{"compound": "Rb2MgGaSb2", "space_group": "Ibam", "method": "r2SCAN+rVV10", "absorption of a small sphere in water (400 to 700 nm) [μm²/μm³]": 13, "absorption of a small sphere in water (700 to 1350 nm) [μm²/μm³]": 1.9}
{"compound": "Cu2Au8Al", "space_group": "C2/m, #12", "method": "DFT (r2SCAN)", "interband ε2 (0.5 eV)": 94, "interband ε2 (0.75 eV)": 51, "interband ε2 (1 eV)": 24, "interband ε2 (1.25 eV)": 13, "interband ε2 (1.5 eV)": 7.8, "interband ε2 (2 eV)": 6.1}
{"compound": "Ba2AgCuS2F2", "space_group": "P-4m2", "method": "r2SCAN+SOC", "valence spin splitting [meV]": 0.00, "conduction spin splitting [meV]": 0.00}
{"compound": "KTm2Cu3Se5", "space_group": "Cmcm, #63", "method": "DFT (r2SCAN)", "nearest neighbours (Cu–Se) [Å]": 2.41, "nearest neighbours (Tm–Se) [Å]": 2.75, "nearest neighbours (K–Se) [Å]": 3.35}
{"compound": "Pb3GaCl7", "space_group": "C2/m, #12", "method": "r2SCAN+rVV10", "electrons per atom (filled shells, Ga 4s)": 2.0, "band centre from the valence band top (filled shells, Ga 4s) [eV]": -2.92, "electrons per atom (filled shells, Ga 4p)": 0.7, "electrons per atom (filled shells, Pb 6s)": 2.0, "band centre from the valence band top (filled shells, Pb 6s) [eV]": -5.95, "electrons per atom (filled shells, Pb 6p)": 1.2}
{"compound": "C10H11N3O3", "space_group": "Cc, #9", "method": "DFT (r2SCAN)", "r2SCAN gap without the coupling [eV]": 2.45}
{"compound": "RhS2O6F2", "space_group": "P-1, #2", "method": "r2SCAN+rVV10", "net magnetic moment [μB/atom]": 0.0}
{"compound": "Mg2Ag2Al", "space_group": "Immm, #71", "method": "DFT (r2SCAN)", "resistivity times mean free path along worst axis [×10⁻¹⁶ Ω m²]": 18.1}